DD-PBE0 on HSE06 geometries gives B substituting for Ga next to the F interstitial in gallium nitride GaN (charge 0, spin 1/2, about Cs symmetry, nucleus: Ga with 4 N at 1.94 to 1.96 Å, 2.97 Å from the atom with the most spin, mean of 2 alike) a ⁶⁹Ga nuclear quadrupole coupling eQV_zz/h of 6.51 MHz and a site spin magnetisation (Voronoi-cell integration) of 0.001 electrons.